First-principles data

compound; space group; case; theory; result
AgBi2O2(PO4); P21; -; r2SCAN+rVV10; "G-modulus 21 GPa; Young's modulus (Y) 58 GPa"
Ra2Nb4O7; I4/mmm; -; DFT (r2SCAN); bulk modulus K 151 GPa
Yb2Ta7C8; P-3m1; -; DFT (r2SCAN); net spin moment 0.0 μ_B/atom
NaMgZnBeScSe5; Pm; -; HSEsol; heat of formation -1.3 eV per atom
HfSnN2; R-3m; -; DFT (r2SCAN); V/N 14 Å^3/atom
IrSbPS4Br3; P-1; Mg_{Ir} center; the study of a defect (r2SCAN+rVV10, along one configuration coordinate); defect emission linewidth (FWHM) at T = 300 K 0.30 eV
Hg2OsO6; P42/mnm; -; DFT (r2SCAN); net spin moment 0.0 μ_B/atom
NaMnZnIn14As16; C2; (110) surface; DFT (r2SCAN); surface formation energy 0.5 J m-2
CsSc5Hf2Te12; P-3; -; r2SCAN+rVV10; V/N 35 Å^3/atom
vulcanite CuTe; Pmmn; -; DFT (r2SCAN); net spin moment 0.0 μ_B/atom
LiZnScO3; Pnma; -; r2SCAN+rVV10; "theoretical density 4.69 g/cc; energy above the convex hull of competing phases 45 meV/atom; cohesive energy (E_coh) 5.37 eV per atom"
Na3SbO; P1; -; hybrid DFT (HSE06); calculated minimum vertical gap between the valence and conduction bands 2.01 eV